DFT results

- Mg2PtSn2 (P-1): r²SCAN interband contribution to ε$_2$ at 3 eV 16, interband contribution to ε$_2$ at 5 eV 6.2
- Ti2RhIr (Cmcm): r²SCAN interband contribution to ε$_2$ at 0.5 eV 39, interband contribution to ε$_2$ at 0.75 eV 44, interband contribution to ε$_2$ at 1 eV 38, interband contribution to ε$_2$ at 1.25 eV 34, interband contribution to ε$_2$ at 1.5 eV 36, interband contribution to ε$_2$ at 2 eV 24
- LaRhPtIn$_2$ (No. 129): r²SCAN interband contribution to ε$_2$ at 0.5 eV 68, interband contribution to ε$_2$ at 0.75 eV 53, interband contribution to ε$_2$ at 1 eV 37, interband contribution to ε$_2$ at 1.25 eV 25, interband contribution to ε$_2$ at 1.5 eV 20, interband contribution to ε$_2$ at 2 eV 15
- Nb3C2 (Fddd): r²SCAN interband contribution to ε$_2$ at 3 eV 15, interband contribution to ε$_2$ at 5 eV 12
- CaCu$_2$Ga (No. 166): r²SCAN interband contribution to ε$_2$ at 0.5 eV 33, interband contribution to ε$_2$ at 0.75 eV 10, interband contribution to ε$_2$ at 1 eV 10, interband contribution to ε$_2$ at 1.25 eV 15, interband contribution to ε$_2$ at 1.5 eV 14, interband contribution to ε$_2$ at 2 eV 5.0
- TiCoPt$_2$ (No. 139): r²SCAN interband contribution to ε$_2$ at 0.5 eV 4.2, interband contribution to ε$_2$ at 0.75 eV 8.9, interband contribution to ε$_2$ at 1 eV 16, interband contribution to ε$_2$ at 1.25 eV 25, interband contribution to ε$_2$ at 1.5 eV 35, interband contribution to ε$_2$ at 2 eV 34
- Ca$_3$Pd$_2$Zn$_2$P$_4$ (No. 164): r²SCAN interband contribution to ε$_2$ at 0.5 eV 0.58, interband contribution to ε$_2$ at 0.75 eV 5.9, interband contribution to ε$_2$ at 1 eV 10, interband contribution to ε$_2$ at 1.25 eV 3.7, interband contribution to ε$_2$ at 1.5 eV 1.7, interband contribution to ε$_2$ at 2 eV 9.2
- NbMoIrPt (Pmmm): r²SCAN interband contribution to ε$_2$ at 3 eV 27, interband contribution to ε$_2$ at 5 eV 13
- CaPt$_2$ (No. 194): r²SCAN interband contribution to ε$_2$ at 0.5 eV 44, interband contribution to ε$_2$ at 0.75 eV 51, interband contribution to ε$_2$ at 1 eV 43, interband contribution to ε$_2$ at 1.25 eV 41, interband contribution to ε$_2$ at 1.5 eV 29, interband contribution to ε$_2$ at 2 eV 19
- Sc$_5$Ru$_6$Si (No. 71): r²SCAN interband contribution to ε$_2$ at 0.5 eV 125, interband contribution to ε$_2$ at 0.75 eV 68, interband contribution to ε$_2$ at 1 eV 37, interband contribution to ε$_2$ at 1.25 eV 18, interband contribution to ε$_2$ at 1.5 eV 11, interband contribution to ε$_2$ at 2 eV 9.6
- Hf3CuO (Cmcm): r²SCAN interband contribution to ε$_2$ at 3 eV 12, interband contribution to ε$_2$ at 5 eV 7.1
- CuTi$_3$S$_6$ (No. 148): r²SCAN interband contribution to ε$_2$ at 3 eV 6.7, interband contribution to ε$_2$ at 5 eV 8.1